Within MACE-MPA-0 (machine-learned potential), As2O9PbSb2 (I4/mmm) is found to have an atomic volume of 15.1 A^3/atom.

Ga6KNa3 (I4mm) was studied in DFT (LDA), where its atomic volume equals 22.9 A^3/atom.

Li2SrTa2Te7 (I4/mmm) was studied in SevenNet-l3i5 (machine-learned potential), where its atomic volume equals 27.7 A^3/atom.

Mo3NbTa (Cm) (uniaxial strain ∥ [010]: +1%) was studied in PET-MAD-S 1.6 (machine-learned potential), where its atomic volume equals 16.7 A^3/atom.

Within MACE-MPA-0 (machine-learned potential), Ni3RuSi8 (Cmmm) is found to have an atomic volume of 13.9 A^3/atom.

Within DFT-PBEsol, Si8Ti3W (Amm2) is found to have an atomic volume of 14.2 A^3/atom.

Within DFT-PBE, HfTaC2 (R-3m) is found to have an atomic volume of 11.8 A^3/atom.

rock salt tin monophosphide was studied in DFT-PBE, where its atomic volume equals 22.4 A^3/atom.